Simulation summary

| formula | case | theory | normal kinetic energy of the H atom at 2.09 fs [eV] | normal kinetic energy of the H atom at 4.69 fs [eV] | normal kinetic energy of the H atom at 8.37 fs [eV] | normal kinetic energy of the H atom at 13.33 fs [eV] |
|---|---|---|---|---|---|---|
| H-terminated Si(110) (one H per surface Si atom) | recoil ejection of H from the surface, outward normal impulse on an outermost hydrogen atom bound to 1 surface silicon atom, recoil energy 3.803 eV, one trajectory in a 1.25 nm² simulation cell at 0 K | r2SCAN molecular dynamics | 2.84 | 1.46 | 0.65 | 0.33 |